Q: What does r2SCAN on HSE06 geometries give for the S-Mg pair (S_C–Mg_Si) in 4H-SiC (4H polytype, charge +1, spin 1/2, on the quasi-cubic site of C and the quasi-cubic site of Si, about C1 symmetry, nucleus: C with 3 Si at 1.81 to 1.84 Å and 1 Mg at 2.03 Å, 3.54 Å from the atom with the most spin)?
A: The spin density integrated over the atom's Voronoi cell is 0.143 electrons.

Task: estimate the PBEsol on HSE06 geometries result for the vacancy-Ba pair (Va_O–Ba_Hf) in monoclinic HfO2 (No. 14) (charge -3, spin 1/2, on the O site with 3 Hf at a mean 2.08 Å, about C1 symmetry, nucleus: Hf with 7 O at 2.11 to 2.24 Å, 3.23 Å from the atom with the most spin).
Answer: spin density integrated over the atom's Voronoi cell 0.087 electrons